First-principles data

Calculations on an In atom (bonded to 5 O; to 6 O without the defect; 2.38 Å from the defect) at an O vacancy (charge 0; the missing O was bonded to 3 In; nearest metals In at 2.0 Å, Zn at 2.2 Å, In at 2.4 Å, In at 2.5 Å and In at 2.9 Å) in amorphous In-Ga-Zn oxide (In:Ga:Zn = 5:1:3) with LAK on r2SCAN geometries (remark: such values missed their lab check, which had only other elements; a learned potential made the glass; the structure isn't a minimum in HSE06; it may ionize in a larger cell) yield a nuclear quadrupole interaction constant C_Q(¹¹⁵In) of 243 MHz.
Calculations on cyclo[CCH2CH2CH(O)CHCH2CH2CH]* + * → cyclo[CCH(O)CH2CH2CCHCH2CH2]* + H* over Rh(111) with harmonic transition-state theory on RPBE//rev-vdW-DF2 yield a log10 of the forward rate coefficient in s⁻¹ at 200 °C of 11.2, a log10 of the forward rate coefficient in s⁻¹ at 300 °C of 11.5, a log10 of the forward rate coefficient in s⁻¹ at 400 °C of 11.8 and a 300 °C reverse rate constant per site at unit coverages, log10(k/s⁻¹) of 8.0.
With r2SCAN-D4/SMD//B3LYP-D4, we obtain for Si–O bond cleavage in Si(OH)3-OSi(OH)3 (a cluster model of SiO2) by HF2⁻ in aqueous solution (2 additional explicit water molecules, 1 M etchant, associative mechanism) (remark: this method missed its lab check) an overall free-energy barrier ΔG‡ (25 °C, largest climb from the reactants or any earlier minimum) of 46.9 kJ/mol and a log10 of the Eyring rate constant per bond (s⁻¹) at 25 °C and 1 M etchant of 4.6.
With DD-RSH-CAM, we obtain for Er on Sn's site in rutile SnO2 (P42/mnm) (remark: a lower state may be missing; a further charge may be stable; this method missed its lab check) a minimum stable charge state of -1 e.
Calculations on the gas-phase dissociative ionization e⁻ + BuPO3H2 → CH3CHCH2CH2P(O)(OH)2⁺ (rearranged) + H + 2 e⁻ (parent molecule: butylphosphonic acid) with ωB97M-V//ωB97X-D3(BJ) (remark: not checked against measurements) yield a thermochemical threshold at 0 K of 9.69 eV.
Calculations on the adsorbed product of the step OH* + MeSO3H → O3SMe* + H2O on hydroxylated wurtzite ZnO(0001) surface with 5.6 OH per nm² in bridge sites (areal coverage of 0.92 per square nanometer) with r2SCAN on r2SCAN+rVV10 geometries (remark: the slab has an unscreened polarization field; the product may have lower forms) yield a change in vacuum level on adsorption (after minus before) of 0.38 eV.
Calculations on aluminum arsenide (AlAs) (#216) (under uniaxial tension along [100], all other stress components relaxed) with r2SCAN yield a relative change in volume ΔV/V0 under 15% tensile strain of 6.9 %, a relative change in volume ΔV/V0 under 17.5% tensile strain of 8.4 %, a relative change in volume ΔV/V0 under 20% tensile strain of 10.1 %, a relative change in volume ΔV/V0 under 22.5% tensile strain of 11.9 %, a relative change in volume ΔV/V0 under 25% tensile strain of 13.8 % and a relative change in volume ΔV/V0 under 27.5% tensile strain of 15.8 %.
Calculations on the jump of one host Mo atom into a neighboring Mo vacancy in Al8Mo3 (C2/m) (3.33 Å jump with fractional vector -0.19, 0, -0.32, from the 4i Mo site to an equivalent one, cell with β = 101°) with r2SCAN + a wind-force scattering model (remark: this method missed its lab check; the scattering model may not suit this case; may be far off, as the crystal has few carriers; the calculated sign isn't robust; its sign is often wrong in transition metals) yield an electron-wind parameter K = ρZ_wind for I ∥ jump vector, counted negative when the wind drives the atom along the electron flow of -4008 μΩ·cm.
With RPBE ΔSCF on r2SCAN+rVV10 geometries, we obtain for a surface Al atom (bonded to 6 Ni and 2 Al, and to N of the adsorbate; 0.2 Å above the adsorbate-free surface's top heavy atom; one of 2 alike) beside intact adsorbed SiH(NMe2)3 on bare (110) face of NiAl (areal coverage of 1.08 per square nanometer) (remark: its lab check passed, but had no case like this; at best metastable, as a reacted form is lower) an Al 2p3/2 binding energy shift relative to the substrate peak of 0.26 eV.
With ωB97M-V//ωB97X-D3(BJ), we obtain for the gas-phase dissociation RhCp(CO)(N2)⁺ → RhCp(N2) + CO⁺ (remark: not checked against measurements; a ground state's spin is unsure) a D(0 K) of 9.34 eV.
Calculations on the reaction MgBr2* → Mg vacancy + MgBr2(g) at a top Mg atom (originally bonded to 5 Cl) on MgCl2(10-14) (1.56 nm² slab cell) with ωB97M-V//r2SCAN+rVV10 (remark: not checked against measurements) yield an etch product desorption energy of 3.26 eV.
Calculations on Ni-doped Σ9 (221)[1-10] symmetric tilt grain boundary of fcc Cu (substitutional at the most compressed Cu site, one solute per 0.77 nm²) with r2SCAN (remark: this method missed its lab check) yield an E_seg relative to a substitutional site in bulk Cu (negative if bound) of 0.00 eV.